* YNbN2 [Pnma], (100) surface, 11.2 Å film: AM05 density of electronic states g(E) within roughly 0.2 eV on either side of the Fermi level 0.360 states/eV per atom
* AuPt5 [P4/mmm, no. 123], (110)-oriented surface, 9.9 Å thin film: GGA-PBEsol (remark: doubtful) density of electronic states g(E) within roughly 0.2 eV on either side of the Fermi level 1.498 states/eV per atom
* BaSrMgPd [R3m]: AM05 density of electronic states g(E) within roughly 0.2 eV on either side of the Fermi level 0.576 states/eV per atom
* Ti2NbPd [P4/mmm], (110) surface, 11.2 Å film: r²SCAN density of electronic states g(E) within roughly 0.2 eV on either side of the Fermi level 1.228 states/eV per atom
* SnCuNb [Pnma, no. 62], (010)-oriented surface, 7.8 Å thin film: optB88-vdW density of electronic states g(E) within roughly 0.2 eV on either side of the Fermi level 0.572 states/eV per atom
* MgTi4N5 [Immm]: r2SCAN+rVV10 density of electronic states g(E) within roughly 0.2 eV on either side of the Fermi level 0.311 states/eV per atom
* Sn2SrGe2, (11-20)-cut slab, film thickness ~10 Å, plane indexed on the ordered lattice, Pb replacing the outermost Sn atoms: r²SCAN density of electronic states g(E) within roughly 0.2 eV on either side of the Fermi level 0.526 states/eV per atom
* Cd2Ba [Imma, no. 74], (110)-oriented surface, 6.6 Å thin film: GGA-PBEsol density of electronic states g(E) within roughly 0.2 eV on either side of the Fermi level 0.889 states/eV per atom
* Zn2Ni4La [I4/mmm, no. 139]: vdW-DF2 density of electronic states g(E) within roughly 0.2 eV on either side of the Fermi level 0.646 states/eV per atom
* Zr5CN4 [Immm]: GAM density of electronic states g(E) within roughly 0.2 eV on either side of the Fermi level 0.330 states/eV per atom
* Nb2CuCS2 [P3m1], (11-20) surface, 5.0 Å film: GGA-PBEsol density of electronic states g(E) within roughly 0.2 eV on either side of the Fermi level 0.275 states/eV per atom
* Al3NiIr2Y3 [P-62m, no. 189], (10-10)-oriented surface, 12.0 Å thin film: HSE density of electronic states g(E) within roughly 0.2 eV on either side of the Fermi level 0.621 states/eV per atom